First-principles data

| compound | case | method | remark | result |
|---|---|---|---|---|
| migration of copper in the plane of the coincidence interface between Al(111) and the N-terminated (111) face of TiN | matched at 13:12 surface cells, rotated by 16.1°, TiN strained by -1.7% and -1.7% | r2SCAN meta-GGA | this method missed its lab check; an idealized interface; the clean interface may be only metastable | segregation energy from its most stable site in bulk Al (negative if bound) -0.25 eV |
| Cu solute at the fcc Al Σ5 (001) twist boundary | 1.25 solute atoms per nm² | r2SCAN meta-GGA | this method missed its lab check | segregation energy from its most stable site in bulk Al (negative if bound) (most stable site) -0.28 eV |